Crystal	Case	Theory	QTAIM charge of Sc [e]	m_Hirshfeld(Sc) [Bohr magnetons]	M_tot [Bohr magnetons]	Distance of closest approach between Sc and C atoms [angstrom]
one Sc adatom on unsupported graphene with a four-atom hole (a C and its three first neighbours) whose 6 dangling bonds are each passivated by one H	where it lands	r2SCAN+rVV10	1.37	0.83	1	2.28